Calculated properties

luzonite Ga3AlAs4 [P-43m], Cd on Al's site, an ordered alloy by DD-RSH-CAM -> d_min(Cd–As), q = 0 2.57 Å, off-centre displacement of the Cd atom at charge 0 0.03 Å
Al4Sb3As [P-43m], Cd on Al's site, an ordered alloy by HSE06 -> d_min(Cd–As), q = -1 2.64 Å, off-centre displacement of the Cd atom at charge -1 0.02 Å